Simulation summary

W segregated to the coincidence interface between Rh(111) and N-terminated wurtzite AlN(000-1) (minimum-energy site, areal solute density 1/0.75 nm⁻², commensurate 4:3 surface cells, θ = 30°, ε(AlN) = -0.1%, -0.1%) was studied in r²SCAN (remark: an idealized interface, with no sites tried inside the AlN), where its distance between the tungsten solute and its closest rhodium neighbor equals 2.57 angstrom, its W solute charge from Bader analysis equals 1.21 e, its Hirshfeld magnetic moment on the W solute atom equals 0.00 μB and its Voronoi cell volume of the W solute equals 13.4 Å³.